First-principles data

ordered NiZnSb0.5As0.5 (P4mm, No. 99) by PET-OMat-S (machine-learned potential) → lowest optical phonon at the zone centre (negative if imaginary) 83.70 cm⁻¹
TlGaSSe (P3m1, No. 156), +1.5% (0001) biaxial strain by PET-OMAD-S+D3(BJ) (machine-learned potential) → energy relative to the unstrained cell 2.888 meV/atom, mean in-plane stress, positive in tension 1.290 GPa
Li2MnTa3O8 (R3m, No. 160), +2% axial strain in the [0001] direction by PBEsol → volume 11.4 Å³/atom
Cu2GeHfO4 (P-3m1, No. 164) by MACE-MPA-0 (machine-learned potential) → volume 13.2 Å³/atom
rock-salt HfN (Fm-3m), -3% uniaxial strain along [001], other dimensions held by PBE → lowest optical phonon at the zone centre (negative if imaginary) 486.7 cm⁻¹
MgCr4Te8 (R-3m, No. 166) by MACE-MPA-0 (machine-learned potential) → volume 27.5 Å³/atom
Cs2ZrF6 (P-3m1, No. 164) by HSE06@PBE → computed smallest direct gap 9.586 eV
T′-Pr2CuO4 (I4/mmm, No. 139), +0.5% (001) biaxial strain by MACE-MPA-0 (machine-learned potential) → energy relative to the unstrained cell 0.701 meV/atom, mean in-plane stress, positive in tension 1.571 GPa
Li5PS4Cl2 (Amm2, No. 38), -1% (001) biaxial strain by r2SCAN → longest distance from S to its first shell of neighbours 2.048 Å, strain normal to the (001) plane 0.738 %
Ag5Hg (P3m1, No. 156) by PBEsol (remark: doubtful: it includes the strain energy of another functional's geometry) → energy of formation 0.05 eV/atom
Nb2CN (Imma, No. 74) by PBE → longest distance from C to its first shell of neighbours 2.227 Å
Sb2SSeTe, ultrathin sheet, in-plane strain: +1.5%, biaxial by PBE (remark: doubtful) → electron affinity 4.38 eV